First-principles data

At the optB88-vdW//rev-vdW-DF2 level, H2O(a) → OH(a) + H(a) on Ru(0001) precovered with 1.3 hexafluoroacetylacetonato ligands/nm² (1.59 nm² cell, hfac: hexafluoroacetylacetonate) (remark: the same calculation in rev-vdW-DF2 missed its lab check on clean surfaces' barriers; the barrier may be too high, as the path starts above the reactants' lowest state; the clean surface's cell may differ in width) shows an energy of the transition state less that on the clean surface, both relative to the gas of -0.04 eV. According to optB88-vdW//rev-vdW-DF2, the reaction Rh(acac)(cod)* → Rh(cyclo[CCH2CH2CHCHCH2CH2CH])(acac)* + H* on Rh(211) precovered with 7.9 NH per nm² (1.78 nm² cell, acac: acetylacetonate, cod: 1,5-cyclooctadiene) (remark: the same calculation in rev-vdW-DF2 missed its lab check on clean surfaces' barriers; the surface itself rearranges; the layer rearranges into a higher form than its reference, and a lower one may exist; the clean surface was searched harder than the layer; it binds differently on the clean surface) has an energy of the transition state less that on the clean surface, both relative to the gas of 2.96 eV. According to RPBE//rev-vdW-DF2, the elementary step Mo(C6H6)(CO)3* → Mo(CO)3* + C6H6* on Mo(110) at an H precoverage of 11.4 nm⁻² (in-plane cell area 1.75 nm²) (remark: the surface itself rearranges; only an estimate, as no saddle converged; the clean surface's value is doubtful) has an energy of the transition state less that on the clean surface, both relative to the gas of 3.97 eV. According to rev-vdW-DF2, the reaction Ir(acac)3* → Ir(CH3C(O)CC(CH3)O)(acac)2* + H* on Ir(111) precovered with 15.5 Zn per nm² (1.61 nm² cell, acac: acetylacetonate) (remark: this method missed its lab check on clean surfaces' barriers; the barrier may be too high, as the path starts above the reactants' lowest state; it binds differently on the clean surface) has an energy of the transition state less that on the clean surface, both relative to the gas of 3.76 eV.